First-principles data

Au₃InSn intermetallic in Pmmn, #59 by DFT-r2SCAN -> EFG V_zz (In) -8.24 ×10²¹ V/m², electric field gradient asymmetry η at the indium nucleus 0.04, magnitude of C_Q(In) 154 MHz, max. NQR freq. (In) 25.6 MHz, EFG V_zz (Sn) -9.24 ×10²¹ V/m², electric field gradient asymmetry η at the tin nucleus 0.43
La3Sb2S in Fddd by r²SCAN+rVV10 -> EFG V_zz (S) -0.65 ×10²¹ V/m², electric field gradient asymmetry η at the sulfur nucleus 0.43, magnitude of C_Q(S) 1.09 MHz, max. NQR freq. (S) 0.559 MHz
NaAg₂PtBr₈ (sodium silver platinum bromide) in P2/m, #10 by r²SCAN+rVV10 -> EFG V_zz (Na) 0.43 ×10²¹ V/m², electric field gradient asymmetry η at the sodium nucleus 0.76, magnitude of C_Q(Na) 1.08 MHz, max. NQR freq. (Na) 0.589 MHz, EFG V_zz (Ag) -2.97 ×10²¹ V/m², electric field gradient asymmetry η at the silver nucleus 0.14
Na₃MnRh₂S₆ (sodium manganese rhodium sulfide) in C2/m, #12 by DFT-r2SCAN -> EFG V_zz (Mn) -4.25 ×10²¹ V/m², electric field gradient asymmetry η at the manganese nucleus 0.40, magnitude of C_Q(Mn) 33.9 MHz, max. NQR freq. (Mn) 9.87 MHz, EFG V_zz (Rh) 1.58 ×10²¹ V/m², electric field gradient asymmetry η at the rhodium nucleus 0.67
Mg₂Ni₂In intermetallic in Immm, #71 by DFT-r2SCAN -> EFG V_zz (Mg) 0.88 ×10²¹ V/m², electric field gradient asymmetry η at the magnesium nucleus 0.99, magnitude of C_Q(Mg) 4.23 MHz, max. NQR freq. (Mg) 1.12 MHz, EFG V_zz (Ni) -1.20 ×10²¹ V/m², electric field gradient asymmetry η at the nickel nucleus 0.32
Sc₅Co₂In₄ intermetallic in Pbam, #55 by DFT-r2SCAN -> EFG V_zz (Co) 7.02 ×10²¹ V/m², electric field gradient asymmetry η at the cobalt nucleus 0.42, magnitude of C_Q(Co) 71.3 MHz, max. NQR freq. (Co) 15.0 MHz
TiWC (titanium tungsten carbide) in P2₁/c, #14 by DFT-r2SCAN -> EFG V_zz (C) 0.21 ×10²¹ V/m², electric field gradient asymmetry η at the carbon nucleus 0.37
PbCu₂F₆ (lead copper fluoride) in C2/m, #12 by r²SCAN+U -> EFG V_zz (Pb) 10.6 ×10²¹ V/m², electric field gradient asymmetry η at the lead nucleus 0.71, EFG V_zz (Cu) -24.6 ×10²¹ V/m², electric field gradient asymmetry η at the copper nucleus 0.01, magnitude of C_Q(Cu) 131 MHz, max. NQR freq. (Cu) 65.6 MHz
Na₃Ag₃ZnCl₈ (sodium silver zinc chloride) in R3̄m, #166 by DFT-r2SCAN -> EFG V_zz (Zn) 0.137 ×10²¹ V/m², electric field gradient asymmetry η at the zinc nucleus 0.02, magnitude of C_Q(Zn) 0.405 MHz, max. NQR freq. (Zn) 0.121 MHz
LiFe₂Br₆ (lithium iron bromide) in C2/c, #15 by r²SCAN+U+rVV10 -> EFG V_zz (Li) -0.039 ×10²¹ V/m², electric field gradient asymmetry η at the lithium nucleus 0.96, magnitude of C_Q(Li) 0.037 MHz, max. NQR freq. (Li) 0.021 MHz, EFG V_zz (Fe) 6.55 ×10²¹ V/m², electric field gradient asymmetry η at the iron nucleus 0.64
Mg₅Pt₄Sn intermetallic in P4/mmm, #123 by DFT-r2SCAN -> EFG V_zz (Sn) -7.65 ×10²¹ V/m², electric field gradient asymmetry η at the tin nucleus 0.00
Nb2WMo6 in C2/m by DFT-r2SCAN -> EFG V_zz (Nb) 1.41 ×10²¹ V/m², electric field gradient asymmetry η at the niobium nucleus 0.97, magnitude of C_Q(Nb) 10.9 MHz, max. NQR freq. (Nb) 1.67 MHz, EFG V_zz (W) -5.43 ×10²¹ V/m², electric field gradient asymmetry η at the tungsten nucleus 0.70
Zr2NbB6 in P6/mmm by DFT-r2SCAN -> EFG V_zz (Zr) 4.43 ×10²¹ V/m², electric field gradient asymmetry η at the zirconium nucleus 0.00, magnitude of C_Q(Zr) 18.8 MHz, max. NQR freq. (Zr) 5.65 MHz, EFG V_zz (Nb) 1.91 ×10²¹ V/m², electric field gradient asymmetry η at the niobium nucleus 0.00
V₄W₃Al intermetallic in Pmmm, #47 by DFT-r2SCAN -> EFG V_zz (Al) 1.06 ×10²¹ V/m², electric field gradient asymmetry η at the aluminum nucleus 0.50, magnitude of C_Q(Al) 3.76 MHz, max. NQR freq. (Al) 1.08 MHz
K₅La₄Si₄O₁₆F in I4̄, #82 by DFT-r2SCAN -> EFG V_zz (F) -2.86 ×10²¹ V/m², electric field gradient asymmetry η at the fluorine nucleus 0.00
Cs3Tl3CdCl8 in R-3m by r²SCAN+rVV10 -> EFG V_zz (Cd) -0.52 ×10²¹ V/m², electric field gradient asymmetry η at the cadmium nucleus 0.00
Bi4SiTe7 in P-3m1 by r²SCAN+rVV10 -> EFG V_zz (Si) 0.151 ×10²¹ V/m², electric field gradient asymmetry η at the silicon nucleus 0.00
NiPd2AuAl4 in R-3m by DFT-r2SCAN -> EFG V_zz (Ni) 0.59 ×10²¹ V/m², electric field gradient asymmetry η at the nickel nucleus 0.00, magnitude of C_Q(Ni) 2.30 MHz, max. NQR freq. (Ni) 1.15 MHz, EFG V_zz (Pd) 0.74 ×10²¹ V/m², electric field gradient asymmetry η at the palladium nucleus 0.00
Cs₃AcSb₂O₆ in P3̄m1, #164 by r²SCAN+rVV10 -> EFG V_zz (O) 7.46 ×10²¹ V/m², electric field gradient asymmetry η at the oxygen nucleus 0.10, magnitude of C_Q(O) 4.61 MHz, max. NQR freq. (O) 1.38 MHz
YCuTe₂ (yttrium copper telluride) in P4̄2₁m, #113 by r²SCAN+rVV10 -> EFG V_zz (Y) -4.45 ×10²¹ V/m², electric field gradient asymmetry η at the yttrium nucleus 0.43, EFG V_zz (Cu) 1.61 ×10²¹ V/m², electric field gradient asymmetry η at the copper nucleus 0.00, magnitude of C_Q(Cu) 8.57 MHz, max. NQR freq. (Cu) 4.28 MHz
ScNbRh6 in Fm-3m by DFT-r2SCAN -> EFG V_zz (Sc) 0.00 ×10²¹ V/m², EFG V_zz (Nb) 0.00 ×10²¹ V/m², EFG V_zz (Rh) -3.69 ×10²¹ V/m², electric field gradient asymmetry η at the rhodium nucleus 0.39
Na₆RhF₁₂ (sodium rhodium fluoride) in P1̄, #2 by DFT-r2SCAN -> EFG V_zz (Rh) 17.8 ×10²¹ V/m², electric field gradient asymmetry η at the rhodium nucleus 0.29
Ru₂Rh₃Pt₃ intermetallic in Immm, #71 by DFT-r2SCAN -> EFG V_zz (Ru) -1.83 ×10²¹ V/m², electric field gradient asymmetry η at the ruthenium nucleus 0.03, magnitude of C_Q(Ru) 20.4 MHz, max. NQR freq. (Ru) 6.11 MHz
PbWO₄I in C2/m, #12 by r²SCAN+rVV10 -> EFG V_zz (Pb) -12.4 ×10²¹ V/m², electric field gradient asymmetry η at the lead nucleus 0.83, EFG V_zz (W) 10.3 ×10²¹ V/m², electric field gradient asymmetry η at the tungsten nucleus 0.23, EFG V_zz (I) 144 ×10²¹ V/m², electric field gradient asymmetry η at the iodine nucleus 0.04